Calculated properties

| Formula | Case | Method | Remark | Result |
|---|---|---|---|---|
| polar orthorhombic (Pca21) HfO2 | (011) film at -2% biaxial strain, single domain, axis 1 the long one and 3 along the polarization as counted from fluorite | DFT-PBEsol | not checked against measurements | elastic stiffness constant C$_{11}$ 450 GPa; elastic stiffness constant C$_{22}$ 431 GPa; elastic stiffness constant C$_{33}$ 405 GPa; elastic stiffness constant C$_{23}$ 148 GPa; elastic stiffness constant C$_{13}$ 145 GPa; elastic stiffness constant C$_{12}$ 186 GPa |
| polar orthorhombic (Pca21) ZrO$_2$ with Zn on 9.38% of the cation sites and compensating vacancies on 4.69% of the O sites | stress-free, one quasi-random Zr29Zn3O61 cell, single domain, axis 1 the long one and 3 along the polarization as counted from fluorite | DFT-PBEsol | not checked against measurements | elastic stiffness constant C$_{11}$ 315 GPa; elastic stiffness constant C$_{22}$ 325 GPa; elastic stiffness constant C$_{33}$ 336 GPa; elastic stiffness constant C$_{23}$ 132 GPa; elastic stiffness constant C$_{13}$ 117 GPa; elastic stiffness constant C$_{12}$ 133 GPa |
| wurtzite Al$_{0.83}$Sc$_{0.17}$N with 8.33% Y on the cation sublattice | stress-free, one quasi-random Al36Sc8Y4N48 cell, single domain | hybrid DFT (HSE06) | not checked against measurements | elastic stiffness constant C$_{11}$ 313 GPa; elastic stiffness constant C$_{12}$ 148 GPa; elastic stiffness constant C$_{13}$ 127 GPa; elastic stiffness constant C$_{33}$ 247 GPa; elastic stiffness constant C$_{44}$ 101 GPa |
| polar orthorhombic (Pca21) ZrO2 with Ga on 12.5% of the cation sites and F on 6.25% of the anion sites | stress-free, one quasi-random Zr28Ga4O60F4 cell, single domain, axis 1 the long one and 3 along the polarization as counted from fluorite | hybrid DFT (HSE06) | not checked against measurements | elastic stiffness constant C$_{11}$ 233 GPa; elastic stiffness constant C$_{22}$ 348 GPa; elastic stiffness constant C$_{33}$ 360 GPa; elastic stiffness constant C$_{23}$ 118 GPa; elastic stiffness constant C$_{13}$ 57 GPa; elastic stiffness constant C$_{12}$ 81 GPa |
| polar orthorhombic (Pca21) HfO2 with Ca on 6.25% of the cation sites and compensating vacancies on 3.12% of the O sites | (111) film at -2% biaxial strain, one quasi-random Hf30Ca2O62 cell, single domain, axis 1 the long one and 3 along the polarization as counted from fluorite | r2SCAN+rVV10 | not checked against measurements | elastic stiffness constant C$_{11}$ 414 GPa; elastic stiffness constant C$_{22}$ 388 GPa; elastic stiffness constant C$_{33}$ 386 GPa; elastic stiffness constant C$_{23}$ 134 GPa; elastic stiffness constant C$_{13}$ 139 GPa; elastic stiffness constant C$_{12}$ 173 GPa |
| Y-doped wurtzite AlN with Y on 16.7% of cation sites, filling adjacent (0001) planes one after another | stress-free, Al40Y8N48 cell, single domain | hybrid DFT (HSE06) | not checked against measurements | elastic stiffness constant C$_{11}$ 317 GPa; elastic stiffness constant C$_{12}$ 121 GPa; elastic stiffness constant C$_{13}$ 115 GPa; elastic stiffness constant C$_{33}$ 307 GPa; elastic stiffness constant C$_{44}$ 55 GPa |
| Mg and Ti co-doped wurtzite AlN (8.33% and 8.33% of cation sites, respectively) | (0001) film at -1% biaxial strain, one quasi-random Al40Mg4Ti4N48 cell, single domain | DFT-PBEsol | not checked against measurements | elastic stiffness constant C$_{11}$ 356 GPa; elastic stiffness constant C$_{12}$ 150 GPa; elastic stiffness constant C$_{13}$ 116 GPa; elastic stiffness constant C$_{33}$ 313 GPa; elastic stiffness constant C$_{44}$ 97 GPa |
| Ta-doped polar orthorhombic (Pca2_1) HfO$_2$ with Ta on 12.5% of the cation sites and compensating vacancies on 3.12% of the cation sites | stress-free, one quasi-random Hf27Ta4O64 cell, single domain, axis 1 the long one and 3 along the polarization as counted from fluorite | r2SCAN+rVV10 | not checked against measurements | elastic stiffness constant C$_{11}$ 381 GPa; elastic stiffness constant C$_{22}$ 382 GPa; elastic stiffness constant C$_{33}$ 376 GPa; elastic stiffness constant C$_{23}$ 120 GPa; elastic stiffness constant C$_{13}$ 107 GPa; elastic stiffness constant C$_{12}$ 140 GPa |
| polar orthorhombic (Pca21) HfO2 with Y on 6.25% of the cation sites and compensating vacancies on 1.56% of the O sites | stress-free, one quasi-random Hf30Y2O63 cell, single domain, axis 1 the long one and 3 along the polarization as counted from fluorite | DFT-PBEsol | not checked against measurements | elastic stiffness constant C$_{11}$ 371 GPa; elastic stiffness constant C$_{22}$ 380 GPa; elastic stiffness constant C$_{33}$ 377 GPa; elastic stiffness constant C$_{23}$ 128 GPa; elastic stiffness constant C$_{13}$ 117 GPa; elastic stiffness constant C$_{12}$ 148 GPa |
| Zn and V co-doped wurtzite AlN (16.7% and 8.33% of cation sites, respectively) | stress-free, one quasi-random Al36Zn8V4N48 cell, single domain | DFT-PBEsol | not checked against measurements; the gap is narrow, which makes responses unsure | elastic stiffness constant C$_{11}$ 330 GPa; elastic stiffness constant C$_{12}$ 134 GPa; elastic stiffness constant C$_{13}$ 110 GPa; elastic stiffness constant C$_{33}$ 315 GPa; elastic stiffness constant C$_{44}$ 91 GPa |
| Zn and Ti co-doped wurtzite AlN (16.7% and 16.7% of cation sites, respectively) | (0001) film at -1% biaxial strain, one quasi-random Al32Zn8Ti8N48 cell, single domain | DFT (LDA) | not checked against measurements | elastic stiffness constant C$_{11}$ 347 GPa; elastic stiffness constant C$_{12}$ 159 GPa; elastic stiffness constant C$_{13}$ 133 GPa; elastic stiffness constant C$_{33}$ 316 GPa; elastic stiffness constant C$_{44}$ 87 GPa |
| polar orthorhombic (Pca21) Hf0.5Zr0.5O2 with Y on 6.25% of the cation sites and compensating vacancies on 1.56% of the O sites | (001) film at -3% biaxial strain, one quasi-random Hf15Zr15Y2O63 cell, single domain, axis 1 the long one and 3 along the polarization as counted from fluorite | DFT (r2SCAN) | not checked against measurements | elastic stiffness constant C$_{11}$ 450 GPa; elastic stiffness constant C$_{22}$ 392 GPa; elastic stiffness constant C$_{33}$ 428 GPa; elastic stiffness constant C$_{23}$ 157 GPa; elastic stiffness constant C$_{13}$ 146 GPa; elastic stiffness constant C$_{12}$ 213 GPa |
| wurtzite Al$_{0.67}$Sc$_{0.33}$N with 16.7% La on the cation sublattice | stress-free, one quasi-random Al24Sc16La8N48 cell, single domain | DFT-PBEsol | not checked against measurements | elastic stiffness constant C$_{11}$ 197 GPa; elastic stiffness constant C$_{12}$ 124 GPa; elastic stiffness constant C$_{13}$ 113 GPa; elastic stiffness constant C$_{33}$ 179 GPa; elastic stiffness constant C$_{44}$ 68 GPa |
| Zn and Hf co-doped wurtzite AlN (8.33% and 8.33% of cation sites, respectively) | stress-free, one quasi-random Al40Zn4Hf4N48 cell, single domain | DFT-PBEsol | not checked against measurements | elastic stiffness constant C$_{11}$ 338 GPa; elastic stiffness constant C$_{12}$ 140 GPa; elastic stiffness constant C$_{13}$ 115 GPa; elastic stiffness constant C$_{33}$ 297 GPa; elastic stiffness constant C$_{44}$ 98 GPa |
| wurtzite ZnO | (0001) film at +3% biaxial strain, single domain | DFT (r2SCAN) | not checked against measurements | elastic stiffness constant C$_{11}$ 200 GPa; elastic stiffness constant C$_{12}$ 112 GPa; elastic stiffness constant C$_{13}$ 103 GPa; elastic stiffness constant C$_{33}$ 160 GPa; elastic stiffness constant C$_{44}$ 45 GPa |
| polar orthorhombic (Pca21) ZrO2 with Be on 3.12% of the cation sites and compensating vacancies on 1.56% of the O sites | (111) film at +2% biaxial strain, one quasi-random Zr31BeO63 cell, single domain, axis 1 the long one and 3 along the polarization as counted from fluorite | DFT-PBEsol | not checked against measurements | elastic stiffness constant C$_{11}$ 271 GPa; elastic stiffness constant C$_{22}$ 339 GPa; elastic stiffness constant C$_{33}$ 342 GPa; elastic stiffness constant C$_{23}$ 105 GPa; elastic stiffness constant C$_{13}$ 81 GPa; elastic stiffness constant C$_{12}$ 98 GPa |
| wurtzite GaN doped with Si (6.25% of cation sites), charge-compensated by cation vacancies (2.08% of cation sites) | stress-free, one quasi-random Ga44Si3N48 cell, single domain | hybrid DFT (HSE06) | not checked against measurements | elastic stiffness constant C$_{11}$ 359 GPa; elastic stiffness constant C$_{12}$ 129 GPa; elastic stiffness constant C$_{13}$ 94 GPa; elastic stiffness constant C$_{33}$ 392 GPa; elastic stiffness constant C$_{44}$ 99 GPa |
| vacancy-compensated Al-doped Pca2₁ ZrO$_2$ (Al on 12.5% of cation sites, vacancies on 3.12% of O sites) with the dopants filling adjacent cation planes normal to b in turn | stress-free, Zr28Al4O62 cell, single domain, axis 1 the long one and 3 along the polarization as counted from fluorite | hybrid DFT (HSE06) | not checked against measurements; the polar phase is strongly distorted | elastic stiffness constant C$_{11}$ 276 GPa; elastic stiffness constant C$_{22}$ 396 GPa; elastic stiffness constant C$_{33}$ 400 GPa; elastic stiffness constant C$_{23}$ 127 GPa; elastic stiffness constant C$_{13}$ 86 GPa; elastic stiffness constant C$_{12}$ 104 GPa |
| wurtzite ZnO with 25% Ca on the cation sublattice | (0001) film at +1% biaxial strain, one quasi-random Zn36Ca12O48 cell, single domain | DFT-PBEsol | not checked against measurements | elastic stiffness constant C$_{11}$ 167 GPa; elastic stiffness constant C$_{12}$ 107 GPa; elastic stiffness constant C$_{13}$ 94 GPa; elastic stiffness constant C$_{33}$ 125 GPa; elastic stiffness constant C$_{44}$ 36 GPa |
| wurtzite Ga$_{0.75}$Sc$_{0.25}$N with 12.5% Y on the cation sublattice | stress-free, one quasi-random Ga30Sc12Y6N48 cell, single domain | DFT (r2SCAN) | not checked against measurements | elastic stiffness constant C$_{11}$ 255 GPa; elastic stiffness constant C$_{12}$ 138 GPa; elastic stiffness constant C$_{13}$ 119 GPa; elastic stiffness constant C$_{33}$ 200 GPa; elastic stiffness constant C$_{44}$ 76 GPa |
| In and La co-doped wurtzite AlN (4.17% and 4.17% of cation sites, respectively) | stress-free, one quasi-random Al44In2La2N48 cell, single domain | DFT-PBEsol | not checked against measurements | elastic stiffness constant C$_{11}$ 333 GPa; elastic stiffness constant C$_{12}$ 133 GPa; elastic stiffness constant C$_{13}$ 108 GPa; elastic stiffness constant C$_{33}$ 328 GPa; elastic stiffness constant C$_{44}$ 94 GPa |
| polar orthorhombic (Pca21) HfO$_2$ with Eu on 6.25% of the cation sites and compensating vacancies on 1.56% of the O sites | stress-free, one quasi-random Hf30Eu2O63 cell, single domain, axis 1 the long one and 3 along the polarization as counted from fluorite | DFT-PBEsol | not checked against measurements | elastic stiffness constant C$_{11}$ 365 GPa; elastic stiffness constant C$_{22}$ 374 GPa; elastic stiffness constant C$_{33}$ 370 GPa; elastic stiffness constant C$_{23}$ 125 GPa; elastic stiffness constant C$_{13}$ 115 GPa; elastic stiffness constant C$_{12}$ 146 GPa |
| wurtzite GaN with 33.3% Y on the cation sublattice | (0001) film at -3% biaxial strain, one quasi-random Ga32Y16N48 cell, single domain | DFT (r2SCAN) | not checked against measurements | elastic stiffness constant C$_{11}$ 237 GPa; elastic stiffness constant C$_{12}$ 129 GPa; elastic stiffness constant C$_{13}$ 123 GPa; elastic stiffness constant C$_{33}$ 263 GPa; elastic stiffness constant C$_{44}$ 41 GPa |
| tin-doped HfO$_2$ in the polar Pca2_1 phase, Sn on 6.25% of cation sites | (111) film at -2% biaxial strain, one quasi-random Hf30Sn2O64 cell, single domain, axis 1 the long one and 3 along the polarization as counted from fluorite | DFT (LDA) | not checked against measurements | elastic stiffness constant C$_{11}$ 465 GPa; elastic stiffness constant C$_{22}$ 429 GPa; elastic stiffness constant C$_{33}$ 400 GPa; elastic stiffness constant C$_{23}$ 149 GPa; elastic stiffness constant C$_{13}$ 152 GPa; elastic stiffness constant C$_{12}$ 200 GPa |
| polar orthorhombic (Pca21) ZrO$_2$ with La on 12.5% of the cation sites and Ta on 12.5% of the cation sites | stress-free, one quasi-random Zr24La4Ta4O64 cell, single domain, axis 1 the long one and 3 along the polarization as counted from fluorite | DFT (LDA) | not checked against measurements | elastic stiffness constant C$_{11}$ 288 GPa; elastic stiffness constant C$_{22}$ 368 GPa; elastic stiffness constant C$_{33}$ 355 GPa; elastic stiffness constant C$_{23}$ 137 GPa; elastic stiffness constant C$_{13}$ 99 GPa; elastic stiffness constant C$_{12}$ 125 GPa |
| cerium-doped HfO$_2$ in the polar Pca2_1 phase, Ce on 37.5% of cation sites | stress-free, one quasi-random Hf20Ce12O64 cell, single domain, axis 1 the long one and 3 along the polarization as counted from fluorite | r2SCAN+rVV10 | not checked against measurements; the polar phase is strongly distorted | elastic stiffness constant C$_{11}$ 271 GPa; elastic stiffness constant C$_{22}$ 372 GPa; elastic stiffness constant C$_{33}$ 390 GPa; elastic stiffness constant C$_{23}$ 139 GPa; elastic stiffness constant C$_{13}$ 102 GPa; elastic stiffness constant C$_{12}$ 103 GPa |
| GaN (wurtzite), Sc content 33.3% of all cation sites, Sc in alternate (0001) layers only | stress-free, Ga32Sc16N48 cell, single domain | DFT-PBEsol | not checked against measurements | elastic stiffness constant C$_{11}$ 275 GPa; elastic stiffness constant C$_{12}$ 125 GPa; elastic stiffness constant C$_{13}$ 116 GPa; elastic stiffness constant C$_{33}$ 248 GPa; elastic stiffness constant C$_{44}$ 63 GPa |
| wurtzite AlN with 8.33% Er on the cation sublattice | stress-free, one quasi-random Al44Er4N48 cell, single domain | DFT-PBEsol | not checked against measurements | elastic stiffness constant C$_{11}$ 337 GPa; elastic stiffness constant C$_{12}$ 137 GPa; elastic stiffness constant C$_{13}$ 115 GPa; elastic stiffness constant C$_{33}$ 303 GPa; elastic stiffness constant C$_{44}$ 101 GPa |
| In and Gd co-doped wurtzite AlN (12.5% and 12.5% of cation sites, respectively) | stress-free, one quasi-random Al36In6Gd6N48 cell, single domain | hybrid DFT (HSE06) | not checked against measurements | elastic stiffness constant C$_{11}$ 309 GPa; elastic stiffness constant C$_{12}$ 130 GPa; elastic stiffness constant C$_{13}$ 113 GPa; elastic stiffness constant C$_{33}$ 295 GPa; elastic stiffness constant C$_{44}$ 89 GPa |
| Pca2₁ ZrO$_2$ | (011) film at -2% biaxial strain, single domain, axis 1 the long one and 3 along the polarization as counted from fluorite | DFT (LDA) | not checked against measurements | elastic stiffness constant C$_{11}$ 448 GPa; elastic stiffness constant C$_{22}$ 425 GPa; elastic stiffness constant C$_{33}$ 381 GPa; elastic stiffness constant C$_{23}$ 147 GPa; elastic stiffness constant C$_{13}$ 150 GPa; elastic stiffness constant C$_{12}$ 196 GPa |
| polar orthorhombic (Pca21) Hf$_{0.5}$Zr$_{0.5}$O$_2$ with Gd on 6.25% of the cation sites and compensating vacancies on 1.56% of the O sites | (001) film at -2% biaxial strain, one quasi-random Hf15Zr15Gd2O63 cell, single domain, axis 1 the long one and 3 along the polarization as counted from fluorite | DFT (LDA) | not checked against measurements | elastic stiffness constant C$_{11}$ 442 GPa; elastic stiffness constant C$_{22}$ 389 GPa; elastic stiffness constant C$_{33}$ 409 GPa; elastic stiffness constant C$_{23}$ 148 GPa; elastic stiffness constant C$_{13}$ 155 GPa; elastic stiffness constant C$_{12}$ 207 GPa |
| polar orthorhombic (Pca21) ZrO2 with Ba on 6.25% of the cation sites and compensating vacancies on 3.12% of the O sites | (001) film at 0% biaxial strain, one quasi-random Zr30Ba2O62 cell, single domain, axis 1 the long one and 3 along the polarization as counted from fluorite | DFT (LDA) | not checked against measurements | elastic stiffness constant C$_{11}$ 357 GPa; elastic stiffness constant C$_{22}$ 316 GPa; elastic stiffness constant C$_{33}$ 321 GPa; elastic stiffness constant C$_{23}$ 105 GPa; elastic stiffness constant C$_{13}$ 114 GPa; elastic stiffness constant C$_{12}$ 140 GPa |